DFT results

When gaseous C10H24Cl2GeN6 (SMILES CN(C)C(=[N][Ge]([Cl])([Cl])[N]=C(N(C)C)N(C)C)N(C)C) (from the crystal with space group P21/c, 4 formula units per primitive cell) is calculated with rev-vdW-DF2, the dipole moment is 3.90 D, the mean Ge-Cl bond length is 2.217 Å and the mean Ge-N bond length is 1.805 Å.